DFT results

Si: the Si(001) surface with 1 Sb, 1 Si and 3 H added, structure 8f566d | r2SCAN | energy relative to the starting structure: -2.29 eV